compound, symmetry, case, functional, remark, highest phonon wavenumber at q = 0 (without LO–TO splitting) [cm⁻¹]
FeAl, Pm-3m, -, r²SCAN, without LO-TO splitting, 365
Ge2BiSbS5, Cm, -, PET-MAD-S 1.6 (machine-learned potential), without LO-TO splitting, 293
ZnHfN2, I4_1/amd, -, PBEsol, without LO-TO splitting, 574
Mn2CoSn, F-43m, "+2% biaxial strain in the (111) plane, other dimensions held", r²SCAN, without LO-TO splitting, 237
Ga2Al3P2Sb3, R3m, at 1.5 GPa, PBEsol, without LO-TO splitting, 380
AuGeSb, P2_13, -, HSE06, without LO-TO splitting, 202
Al4P3As, Pmm2, -, r²SCAN, without LO-TO splitting, 440
CdYSn2, P4/mmm, -, PET-MAD-S 1.6 (machine-learned potential), without LO-TO splitting, 166
SrScPt2Zn, I-4m2, -, SevenNet-0 (machine-learned potential), without LO-TO splitting, 217
Hg2SnGeSb4, I-4, -, SevenNet-0 (machine-learned potential), without LO-TO splitting, 170
SbGa4As5, R3m, -, PBEsol, without LO-TO splitting, 262
Mo2Sn3Pb, Fmm2, -, PBEsol, without LO-TO splitting, 213
HfPtS4, P-3m1, +1% biaxial strain in the (0001) plane, HSE06+D3, without LO-TO splitting, 349
Al2BP3, P3m1, -, r²SCAN, without LO-TO splitting, 712
Ba2N2H, C2/c, -, PBEsol, without LO-TO splitting, 1333
SrSnF6, P312, -, r2SCAN+D3(BJ)-ATM, without LO-TO splitting, 592
antifluorite Li2Te, -, -0.5% biaxial strain in the (001) plane, PBEsol+D3(BJ), without LO-TO splitting, 339
CdSiN2, I-42d, "+2.4% biaxial strain in the (001) plane, other dimensions held", LDA, without LO-TO splitting, 865
RhGeO4, Cmmm, +1% uniaxial strain along [010], PBEsol, without LO-TO splitting, 774
CS14, R-3m, at 1.5 GPa, rVV10, without LO-TO splitting, 1483
RbAlIn2I6, R3, -, r²SCAN, without LO-TO splitting, 212
MgTiIrGa, F-43m, -, SevenNet-l3i5 (machine-learned potential), without LO-TO splitting, 249
Cs2K2ZnP2, R-3m, "+1.5% biaxial strain in the (11-20) plane, other dimensions held", r²SCAN, without LO-TO splitting, 405
Ir2CuAl, Fm-3m, -, PBEsol, without LO-TO splitting, 327